Calculated properties

1. ferroelectric LiTaO3 [R3c], Ru on Ta's site: DD-RSH-CAM nearest-neighbour Ru–O distance, charge state 0 1.87 angstrom, Ru dopant offset from the lattice site at q = 0 0.04 angstrom, nearest-neighbour Ru–O distance, charge state -1 1.89 angstrom, Ru dopant offset from the lattice site at q = -1 0.08 angstrom, nearest-neighbour Ru–O distance, charge state -2 2.01 angstrom, Ru dopant offset from the lattice site at q = -2 0.09 angstrom
2. fluorite CeO2, Ru interstitial: r2SCAN nearest-neighbour Ru–O distance, charge state +4 2.14 angstrom, nearest-neighbour Ru–O distance, charge state +3 2.12 angstrom, nearest-neighbour Ru–O distance, charge state +2 2.11 angstrom